compound; system; functional; remark; contribution of hafnium 5d atomic orbitals to the molecular orbital holding the excess electron in the relaxed anion [%]; contribution of hafnium 6s atomic orbitals to the molecular orbital holding the excess electron in the relaxed anion [%]; contribution of oxygen 2p atomic orbitals to the molecular orbital holding the excess electron in the relaxed anion [%]; excess-electron orbital weight outside the occupied free-atom shells (relaxed anion) [%]; rms radius of the added electron's orbital at the anion equilibrium geometry [angstrom]
gaseous Hf(OMe)3(OSiMe3); name: trimethoxo(trimethylsiloxo)hafnium; ωB97M-V//ωB97X-D3(BJ); the ion is at best metastable; 46; 34; 5; 10; 2.0